Computed values

amorphous InGaZnO4 of low density (5.24 g/cm³), O atom (bonded to 1 In, 1 Ga and 1 Zn; 2.72 Å from the defect) at interstitial H (charge +1; as a hydroxyl; nearest metals Ga at 2.4 Å, Zn at 2.4 Å, In at 3.1 Å, Ga at 3.3 Å and Ga at 3.3 Å)
functional: HSE06 on r2SCAN geometries
remark: such values missed their lab check; a learned potential made the glass
¹⁷O quadrupolar coupling constant C_Q: 5.05 MHz